Computed values

| Formula | Symmetry | Case | Method | Result |
|---|---|---|---|---|
| TaMoS2Se2 | P-6m2 | +2.4% biaxial strain in the (0001) plane | rev-vdW-DF2 | density of states within about 0.2 eV of the Fermi level 0.462 states/eV per atom; energy relative to the unstrained cell 16.29 meV/atom; mean in-plane stress, positive in tension 5.225 GPa |
| MgPbSSe | P3m1 | - | MACE-MPA-0 (machine-learned potential) | lowest optical phonon at the zone centre (negative if imaginary) 35.05 cm⁻¹ |